* Au2ScO4 in C2/c: DFT-r2SCAN modulus of elasticity in shear 49.2 GPa, Young's modulus (Y) 134 GPa, Poisson coefficient 0.36, ρ 10.1 g cm⁻³, bulk modulus (K) 163 GPa, universal anisotropy index A^U 1.2
* CoIn₂Sn in Cmcm, Mössbauer hyperfine parameters of 119Sn: DFT-r2SCAN Sn Mössbauer shift δ (w.r.t. CaSnO₃ or SnO₂) 2.14 mm/s, QS(Sn) -2.79 mm/s, principal EFG component Vzz at the Sn site 29.5 ×10²¹ V/m², EFG asymmetry parameter η at the Sn site 0.95
* Ta2V2C3 in C2/m: DFT-r2SCAN elastic modulus c46 -27.7 GPa
* C₈H₈CdN₆S₂ in P2₁/c: r2SCAN+rVV10 modulus of elasticity in shear 7.6 GPa, Young's modulus (Y) 19.6 GPa, Poisson coefficient 0.30, ρ 2.07 g cm⁻³, bulk modulus (K) 15.7 GPa, universal anisotropy index A^U 0.94
* CaAlTeO₆ in P3̄1c: DFT-r2SCAN mean Bader charge on calcium atoms 1.67 e, mean Bader charge on aluminum atoms 2.59 e, mean Bader charge on tellurium atoms 3.44 e, mean Bader charge on oxygen atoms -1.28 e
* PtSi₃As₂ in P1: DFT-r2SCAN mean Bader atomic volume of platinum 23.7 Å³, mean Bader atomic volume of silicon 13.5 Å³, mean Bader atomic volume of arsenic 23.7 Å³
* Pb₂TcBr₈ in C2/m: r2SCAN+rVV10 formation enthalpy -0.8 eV per atom
* LaNiPt₃B in P6/mmm: DFT-r2SCAN elastic modulus c11 306 GPa, elastic modulus c12 127 GPa, elastic modulus c13 122 GPa, elastic modulus c33 304 GPa, elastic modulus c44 61.0 GPa
* CaGe₂VO₇ in C2: DFT-HSE06 computed Eg 3.2 eV
* HfPt₆Al in P4/mmm: DFT-r2SCAN elastic modulus c11 339 GPa, elastic modulus c12 196 GPa, elastic modulus c13 203 GPa, elastic modulus c33 341 GPa, elastic modulus c44 122 GPa, elastic modulus c66 119 GPa
* TaFe₄Pd in F4̄3m: DFT-r2SCAN absolute local spin moment on Ta including SOC 0.69 μ_B, absolute local spin moment on Fe including SOC 2.59 μ_B, absolute local spin moment on Pd including SOC 0.22 μ_B, total spin magnetization with SOC 9.22 μB per formula unit
* Sr₂NiSn₂ in C2/m: DFT-r2SCAN V/N 28 Å3/atom
* AgInGa₂Cl₈ in P3̄: r2SCAN+rVV10 effective mass of electrons 0.68 m0
* Ti4C2SeS in P-6m2: DFT-r2SCAN N(EF) 0.25 per eV per atom
* Zr(SeO₄)₂ in Pnma: DFT-r2SCAN V/N 13 Å3/atom
* KNF5 in C2/m: r2SCAN+rVV10 mdh* 9.8 m0, hole effective density of states (Nv) at 300 K 7.7e+20 cm⁻³, spacing between the uppermost valence band and the next one of like spin 0.01 eV, splitting between the highest spin-up and highest spin-down valence states 0.13 eV
* ErICl₂ in C2/m: r2SCAN+rVV10 effective electron mass m*e (∥ [101]) 0.68 m0, electron effective mass me* along the b direction 0.72 m0, electron m* at 3° relative to [101̄] 2.2 m0
* (NH₄)₂CrO₄ in C2/m: r2SCAN+rVV10 N 2p orbital occupancy per atom 4.2, DOS-weighted average of E − E_VBM over occupied N 2p states -6.82 eV, H 1s orbital occupancy per atom 0.4, DOS-weighted average of E − E_VBM over occupied H 1s states -6.87 eV, Cr 3d orbital occupancy per atom 3.9, DOS-weighted average of E − E_VBM over occupied Cr 3d states -3.22 eV
* Sr₃Au₂Bi₂ in C2/m: r2SCAN+rVV10 position of the reflectivity dip 660 nm, reflectance at the dip minimum 33 %
* PbSbO₂Br in Cmcm: r2SCAN shifted to the HSE06 gap long-wavelength index of refraction 2.33, electronic part of the relative permittivity (εel) 5.42, optical constant n at 589 nm 2.44, static electronic birefringence 0.132, birefringence (λ = 589 nm) 0.138, Abbe no. 16
* Ti₂Co₃Al in Cmmm: DFT-r2SCAN on-site magnetic moment m_Ti -0.33 μ_B, on-site magnetic moment m_Al -0.03 μ_B
* C2H12FeN10O6 in P-1: r2SCAN+rVV10 real permittivity ε′ at 633 nm 3.6, imaginary dielectric function ε2(633 nm) 0.01
* VTeS in C2/m: r2SCAN+rVV10 N(EF) 0.40 per eV per atom
* C₁₀H₃₀N₄NiO₆ in P1̄: r2SCAN+rVV10 net magnetization 0.0 Bohr magnetons per atom